Calculated properties

Within r2SCAN meta-GGA, Sr2IrSi5 (Amm2) is found to have a volumetric mass density of 5.29 g/cm3, a decomposition energy (negative if stable) of 10 meV/atom, a crystal binding energy relative to isolated atoms of 4.81 eV/atom and a density of states at the Fermi level of 0.33 per eV per atom. Within r2SCAN meta-GGA, Mg2RhH5 (P4/nmm) is found to have a volumetric mass density of 3.65 g/cm3, a decomposition energy (negative if stable) of -41 meV/atom and a crystal binding energy relative to isolated atoms of 2.95 eV/atom. KPdI3 (Cmmm) was studied in r2SCAN+rVV10, where its volumetric mass density equals 4.05 g/cm3, its decomposition energy (negative if stable) equals 141 meV/atom and its crystal binding energy relative to isolated atoms equals 2.64 eV/atom. Within r2SCAN meta-GGA, BaCuCrS3 (Cmcm) is found to have a volumetric mass density of 4.82 g/cm3, a decomposition energy (negative if stable) of 18 meV/atom and a crystal binding energy relative to isolated atoms of 4.36 eV/atom. Within r2SCAN meta-GGA, Fe6GaGe (P4/mmm) is found to have a volumetric mass density of 8.18 g/cm3, a decomposition energy (negative if stable) of -1 meV/atom, a crystal binding energy relative to isolated atoms of 4.44 eV/atom and a density of states at the Fermi level of 0.45 per eV per atom. Ta3Os5 (Cmmm) was studied in GGA-PBE, where its volumetric mass density equals 19.65 g/cm3, its decomposition energy (negative if stable) equals -8 meV/atom, its crystal binding energy relative to isolated atoms equals 8.52 eV/atom and its density of states at the Fermi level equals 0.53 per eV per atom. IrCu3H6 (P6322) was studied in r2SCAN meta-GGA, where its volumetric mass density equals 6.68 g/cm3, its decomposition energy (negative if stable) equals 58 meV/atom and its crystal binding energy relative to isolated atoms equals 3.22 eV/atom. Sm2RhAu (Fm-3m) was studied in GGA-PBE, where its volumetric mass density equals 10.79 g/cm3, its decomposition energy (negative if stable) equals 43 meV/atom and its density of states at the Fermi level equals 0.68 per eV per atom. Within r2SCAN+rVV10, HgBr2 (Cmc21) is found to have a volumetric mass density of 6.33 g/cm3, a decomposition energy (negative if stable) of -134 meV/atom and a crystal binding energy relative to isolated atoms of 1.78 eV/atom. Experimentally, it has a density of 6.05 g/cm³ (rhombic) and a cohesive energy of 1.57 eV per atom (heats of formation). ScCuAuZn (P4/nmm) was studied in r2SCAN meta-GGA, where its volumetric mass density equals 9.52 g/cm3, its crystal binding energy relative to isolated atoms equals 3.57 eV/atom and its density of states at the Fermi level equals 0.427 per eV per atom. LiCuFe2Se4 (Pc) was studied in r2SCAN+rVV10, where its volumetric mass density equals 4.76 g/cm3, its decomposition energy (negative if stable) equals 16 meV/atom and its crystal binding energy relative to isolated atoms equals 3.84 eV/atom. Within r2SCAN meta-GGA, RbCdGeAs2 (P-1) is found to have a volumetric mass density of 4.96 g/cm3, a decomposition energy (negative if stable) of -37 meV/atom and a crystal binding energy relative to isolated atoms of 2.69 eV/atom. V4Co2Ni3Si3 (Amm2) was studied in r2SCAN meta-GGA, where its volumetric mass density equals 6.92 g/cm3, its decomposition energy (negative if stable) equals 30 meV/atom, its crystal binding energy relative to isolated atoms equals 5.15 eV/atom and its density of states at the Fermi level equals 0.68 per eV per atom. ZrSe3 (P21/m) was studied in GGA-PBE, where its volumetric mass density equals 5.13 g/cm3, its decomposition energy (negative if stable) equals -32 meV/atom and its crystal binding energy relative to isolated atoms equals 4.59 eV/atom. Si (Ia-3) was studied in r2SCAN meta-GGA, where its volumetric mass density equals 2.54 g/cm3, its decomposition energy (negative if stable) equals 186 meV/atom, its crystal binding energy relative to isolated atoms equals 4.48 eV/atom and its density of states at the Fermi level equals 0.04 per eV per atom. Experiment gives it a density of 2.559 g/cm³ (Si-III (gamma), cubic, metastable, after pressure release). Experiment gives Si (Fd-3m) a cohesive energy of 456 kJ/mol, or 4.73 eV per atom (heat of atomization). Cs2K3AgAs2 (C2221) was studied in r2SCAN+rVV10, where its volumetric mass density equals 3.55 g/cm3, its decomposition energy (negative if stable) equals 14 meV/atom and its crystal binding energy relative to isolated atoms equals 2.18 eV/atom. Na2ThF6 (P-3) was studied in r2SCAN meta-GGA, where its volumetric mass density equals 5.42 g/cm3, its decomposition energy (negative if stable) equals 7 meV/atom and its crystal binding energy relative to isolated atoms equals 5.31 eV/atom. Within r2SCAN meta-GGA, AgPdF3 (Pm-3m) is found to have a volumetric mass density of 6.04 g/cm3, a decomposition energy (negative if stable) of 103 meV/atom and a crystal binding energy relative to isolated atoms of 3.14 eV/atom. Within rev-vdW-DF2, Si2BrF7 (Cm) is found to have a volumetric mass density of 2.30 g/cm3 and a decomposition energy (negative if stable) of 16 meV/atom. rocksalt BaTe was studied in r2SCAN meta-GGA, where its volumetric mass density equals 4.99 g/cm3 and its crystal binding energy relative to isolated atoms equals 4.27 eV/atom. In the lab, it shows a density of 5.13 g/cm³ (298 K) and a cohesive energy of 707 kJ/mol (heats of formation). rocksalt MnO (Fm-3m) was studied in r2SCAN meta-GGA, where its volumetric mass density equals 5.48 g/cm3 and its crystal binding energy relative to isolated atoms equals 4.91 eV/atom. In the lab, it shows a density of 5.39 g/cm³ (single crystal, 298 K) and a cohesive energy of 4.75 eV per atom (rock-salt). Within r2SCAN meta-GGA, Ta2VC2 (R3m) is found to have a volumetric mass density of 12.19 g/cm3, a crystal binding energy relative to isolated atoms of 7.80 eV/atom and a density of states at the Fermi level of 0.372 per eV per atom. Within r2SCAN meta-GGA, Ba3SrAl8O16 (P312) is found to have a volumetric mass density of 3.93 g/cm3, a decomposition energy (negative if stable) of 22 meV/atom and a crystal binding energy relative to isolated atoms of 6.24 eV/atom. Within r2SCAN meta-GGA, Ba2TaO3(BO3) (Cmc21) is found to have a volumetric mass density of 6.21 g/cm3, a decomposition energy (negative if stable) of 27 meV/atom and a crystal binding energy relative to isolated atoms of 6.66 eV/atom.